{"formula": "bare W(110)", "case": "N atom (bonded to 2 C and Hf; one of 2 alike) of intact adsorbed HfCp(NMe2)3, coverage 0.88 per nm²", "xc": "r2SCAN ΔSCF on r2SCAN+rVV10 geometries", "remark": "not checked against measurements; partly dissociated, with a bond stretched by over 18%", "core-level N 1s binding-energy shift (relative to N bonded to 2 C and Hf in gaseous HfCp(NMe2)3, a mean over 3 such atoms, after adding the adsorbate-free surface's work function) [eV]": -0.21, "initial-state part of the N 1s shift (relative to N bonded to 2 C and Hf in gaseous HfCp(NMe2)3, a mean over 3 such atoms, after adding the adsorbate-free surface's work function) [eV]": 1.60, "final-state (screening) part of the N 1s shift (relative to N bonded to 2 C and Hf in gaseous HfCp(NMe2)3, a mean over 3 such atoms, after adding the adsorbate-free surface's work function) [eV]": -1.81}
{"formula": "amorphous phase of Y₂Si₂O₇", "case": "one N2 molecule, at one cell's bottleneck, in a ring of 2 Y, 3 Si and 5 O atoms, centred 1.71 Å from the nearest atom of the undisturbed glass, closest contact N to O 2.18 Å", "xc": "transition-state theory on r2SCAN+rVV10", "remark": "not checked against measurements; a learned potential made the glass; uncertain by an order of magnitude or more; a real film may be far more permeable", "log_10 of the 25 °C dilute-gas permeability through that cell, expressed in mol s⁻¹ m⁻¹ Pa⁻¹": -58.9, "log_10 of the 200 °C dilute-gas permeability through that cell, expressed in mol s⁻¹ m⁻¹ Pa⁻¹": -42.9, "log_10 of the 400 °C dilute-gas permeability through that cell, expressed in mol s⁻¹ m⁻¹ Pa⁻¹": -34.8, "log_10 of the 900 °C dilute-gas permeability through that cell, expressed in mol s⁻¹ m⁻¹ Pa⁻¹": -26.5}
{"formula": "bare CoSi2(111), ending in a Si-Co-Si trilayer", "case": "O atom (bonded to C, and to Si of the surface) of intact adsorbed Co2(CO)8, coverage 0.91 per nm²", "xc": "r2SCAN on r2SCAN+rVV10 geometries", "remark": "at best metastable, as a reacted form is lower", "net Bader charge of the oxygen atom in the ground state [e]": -1.34, "Bader charge on O in the core-hole state, including the charge of the hole [e]": -0.85, "core-hole-induced increase in the adsorbate's Bader electron count (overestimates CT)": 0.77}
{"formula": "Al3Hf", "sg": "I4/mmm", "case": "free-standing 1.16 nm thick (101) film, D022 structure, 13 atomic layers, both faces Al-terminated and cut 0.90 Å above the next Al layer", "xc": "r²SCAN", "remark": "partly reconstructed from the ideal cut", "relaxed d_1,2 (top layer = 1) [Å]": 0.812, "relaxed d_2,3 (top layer = 1) [Å]": 0.731, "relaxed d_3,4 (top layer = 1) [Å]": 1.049}
{"formula": "Ti₃SiC₂", "sg": "P6₃/mmc, No. 194", "case": "vacancy-assisted Hf migration, Si-site substitutional–vacancy pair, vacancy also on the Si site", "xc": "r²SCAN", "Q_Bader(Hf), lowest-energy state [e]": 0.36, "local magnetic moment on Hf in the most stable configuration [Bohr magnetons]": 0.16, "ground-state relaxation volume [Å^3]": 7.5, "nearest hafnium-titanium separation in the lowest-energy state [Å]": 2.74, "nearest hafnium-silicon separation in the lowest-energy state [Å]": 2.93}
{"formula": "polar orthorhombic (Pca21) ZrO₂ with Al on 12.5% of the cation sites and compensating vacancies on 3.12% of the O sites", "case": "lattice-matched to the polar phase's (001) plane under +2% biaxial strain, own minimum-energy orientation, cation disorder from a single Zr₂₈Al₄O₆₂ SQS", "xc": "LDA", "remark": "not checked against measurements; the best-oriented polar phase is strongly distorted", "relative energy ΔE (vs. monoclinic film) [meV per formula unit]": 32.7}
{"formula": "gas-phase ligand exchange between VOCl₃ and SiH₂Cl₂ to form VH(O)Cl₂ and SiHCl₃", "xc": "transition-state theory with Eckart tunneling on r2SCAN-D4//ωB97X-D3(BJ)", "remark": "not checked against measurements", "log10 k at 100 °C (high-pressure limit, k in cm³ molecule⁻¹ s⁻¹)": -28.6, "log10 k at 200 °C (high-pressure limit, k in cm³ molecule⁻¹ s⁻¹)": -25.8, "log10 k at 300 °C (high-pressure limit, k in cm³ molecule⁻¹ s⁻¹)": -23.9, "log10 k at 400 °C (high-pressure limit, k in cm³ molecule⁻¹ s⁻¹)": -22.6}
{"formula": "Si₀.₅Ge₀.₅(100) with every Si–Ge dimer saturated by OH (on Si) and H (on Ge), adjacent dimers in a row oppositely oriented", "case": "N atom (in C11H24N3Zr; bonded to H, 2 C and Zr) of reacted ZrCp(NMe2)3 (turned into C11H24N3Zr (with H from the slab, on O)), areal coverage of 0.82 per square nanometer", "xc": "r2SCAN on r2SCAN+rVV10 geometries", "remark": "one random arrangement of the alloy; other products may be lower", "net Bader charge of the nitrogen atom in the ground state [e]": -1.22, "Bader charge on N in the core-hole state, including the charge of the hole [e]": -1.21, "core-hole-induced increase in the adsorbate's Bader electron count (overestimates CT)": 0.10}
{"formula": "argutite (GeO₂)", "case": "Ga_Ge–Si_Ge pair, charge -1, C2v symmetry, atom: the defect's Si, with 6 O as neighbours", "xc": "PBEsol at r2SCAN's lattice", "Einstein frequency along the stiffest axis (all other atoms fixed) [1/cm]": 575}
{"formula": "θ-Al₂O₃", "case": "F_O–Mg_Al pair, lowest formation energy configuration for each q", "xc": "HSE", "remark": "not checked against measurements", "lowest eigenvalue of the elastic dipole tensor in charge state 0 (positive for lattice expansion) [eV]": 5.3, "median of the three elastic dipole tensor eigenvalues for the defect with charge 0 (positive when the crystal tends to expand) [eV]": 7.2, "largest principal value of the elastic dipole tensor in charge state 0 (positive for lattice expansion) [eV]": 9.3}
{"formula": "ordered Ga₀.₁₂₅Al₀.₈₇₅N", "sg": "Cm, No. 8", "case": "Sc_Al defect, ordered alloy, Wyckoff position 2a, coordinated by 4 N at an average distance of 1.90 Å", "xc": "HSE", "sole stable charge state [e]": 0.00}
{"formula": "H/Si(110) (H-capped everywhere but the reacting site)", "case": "gain peak (mostly the symmetric B-H stretch of BH2 bonded to Ge) in the infrared difference spectrum (after less before, reacting groups only, field normal to the surface, 20 cm-1 line width) of the step BH3(g) → BH2* + H* (at two bonded surface atoms (bare Ge and bare Ge)), in-plane cell area of 1.3 nm²", "xc": "r2SCAN+rVV10", "remark": "the product may have lower forms", "harmonic frequency ω [1/cm]": 2574}
{"formula": "an α-In2Se3-type monolayer of Ga2SSe2 (S-Ga-Se-Ga-Se from the bottom)", "case": "the polar form is the one with its fourfold metal below, in the reversed form with its fourfold metal above, on the polar form's lattice", "xc": "HSE06 on r2SCAN+rVV10 geometries", "remark": "not checked against measurements", "computed bandgap [eV]": 2.13}
{"formula": "HfO2", "sg": "Pca21", "case": "N on O's site next to Sc on Hf's site, charge +3, spin 1/2, on the O site with 3 Hf at a mean 2.10 Å, about C1 symmetry, nucleus: Hf with 7 O at 2.08 to 2.30 Å, 3.05 Å from the atom with the most spin", "xc": "DD-PBE0 on HSE06 geometries", "remark": "the electron may be partly the host's own; the isotropic part lacks core polarization", "isotropic hyperfine coupling constant of ¹⁷⁷Hf [MHz]": 26.6, "¹⁷⁷Hf anisotropic hyperfine parameter b (A∥ = a + 2b) [MHz]": 3.34}
{"formula": "clean Ge(001)-(2×1) surface", "case": "reaction PCl3(g) → PCl2* + Cl* (dissociative adsorption; the two halves go to facing atoms of two dimer rows) at whichever two nearby dimer atoms give the lowest path (bare Ge and bare Ge), A = 2.56 nm² per surface cell", "xc": "r2SCAN+rVV10", "P-Ge bond length of the newly formed bond in the product [Å]": 2.37, "Cl-Ge bond length of the newly formed bond in the product [Å]": 2.22}
{"formula": "amorphous multicomponent oxide with In, Ga and Zn cations in a mole ratio of 3:1:2", "case": "O atom (bonded to 3 In and 1 Zn; to 4 In without the defect; 3.98 Å from the defect) at interstitial H (charge +1; as a hydroxyl; nearest metals Zn at 2.3 Å, Zn at 2.5 Å, Zn at 2.8 Å, Ga at 3.1 Å and Zn at 3.1 Å)", "xc": "LAK on r2SCAN geometries", "remark": "such values missed their lab check; a learned potential made the glass", "¹⁷O quadrupole coupling constant (C_Q) [MHz]": 1.68}
{"formula": "wurtzite ZnO(0001) with a bridging hydroxyl coverage of 5.6 OH/nm²", "case": "reaction OH* + EtOH → OEt* + H2O (surface group's replacement), A = 1.08 nm² per surface cell", "xc": "r2SCAN+rVV10", "remark": "the polar slab has an unscreened field; the saddle covers only a later part of the step", "zero-point correction to the activation barrier, from the start of the path [eV]": -0.02, "ZPE(TS) − ZPE(separated reactants) [eV]": 0.03}
{"formula": "H₂O₂(ads) → 2 OH(ads) on Mo(110) with 10.7 preadsorbed O atoms per nm²", "case": "in-plane cell area 1.12 nm²", "xc": "rev-vdW-DF2", "remark": "this method missed its lab check on clean surfaces' barriers; the layer has a lower arrangement that the search missed; any barrier to entering the layer is left out; no saddle, as the path falls straight to the products; the top lies below the separated reactants or products", "apparent barrier along the proposed path, referenced to the gas-phase reactant [eV]": -0.93}
{"formula": "cubic BAs", "sg": "F-43m", "case": "interstitial H, net spin 0 μB at charge +1 and 1 μB at charge 0", "xc": "HSE", "remark": "such values missed their lab check", "spectral width of the emission at T = 0 K (e⁻ capture, initial q = +1) [eV]": 0.25, "spectral width of the emission at T = 0 K (h⁺ capture, initial q = 0) [eV]": 0.14}
{"formula": "amorphous multicomponent oxide with In, Ga and Zn cations in a mole ratio of 1:4:1", "case": "O atom (neighbours Ga at 1.90 Å (which has 4 O), Zn at 1.99 Å (5 O), Ga at 2.00 Å (3 O); 2.53 Å from the defect) at an O vacancy (charge 0; the missing O was bonded to 3 Ga; nearest metals Ga at 2.2 Å, Ga at 2.3 Å, Ga at 2.3 Å, Zn at 2.8 Å and Ga at 3.1 Å)", "xc": "r²SCAN", "remark": "not checked against measurements; a learned potential made the glass; includes a lasting rearrangement of the glass; with the core hole its sign may differ", "initial-state oxygen 1s core-electron binding energy minus its mean value in the film without defects [eV]": -0.21, "defect-induced initial-state shift in the O 1s binding energy of the same atom [eV]": -0.40}
{"formula": "an extra Ge atom in amorphous Ta2O5", "case": "charge +2, mean over cells' lowest sites", "xc": "r²SCAN", "remark": "this method missed its lab check; a learned potential made the glass", "minimum interatomic distance to Ge [Å]": 1.88}
{"formula": "first transition state in the aqueous cleavage of the Si-N bond of Si(NHSiH3)(OH)2-NHSiH3 (a cluster model of silicon nitride) by F⁻ with NH4⁺", "case": "3 further explicit waters, etchant at 1 mol/L, its parts already together, associative path; at this point: Si-F forms", "xc": "ωB97M-V/SMD//B3LYP-D4", "Wiberg bond order between the central Si and the leaving N": 0.76, "charge of the central Si in Knizia's intrinsic atomic orbital scheme [e]": 1.82, "IAO partial charge of the leaving nitrogen atom [e]": -1.19, "Wiberg bond index of the forming Si–F bond": 0.17}
{"formula": "Ru(CH₃CH(CH₂)CH₃)Cl₃ on Al/Ru-terminated RuAl(110)", "xc": "RPBE//rev-vdW-DF2", "remark": "the same calculation in rev-vdW-DF2 missed its lab check", "ΔE_form (ref. Ru(s), CH₄(g), HCl(g), H₂(g)) [eV]": 1.91}
{"formula": "an In dangling bond (backed by two P and one O) near the interface of Al2O3 on In-terminated InP(001)", "case": "0.4 Å into the InP from interface 2, the lower cation-terminated (001) face of InP against Al2O3, total charge 0, reaction: In-H + H′2 → In-H′ + HH′", "xc": "r2SCAN+rVV10", "remark": "one path at one site in one model; not checked against measurements", "initial-state energy E_IS referenced to the isolated neutral passivated dangling bond and H₂(g) [eV]": -0.04, "E(TS) w.r.t. isolated passivated site (q = 0) + gas-phase H₂ [eV]": 0.61}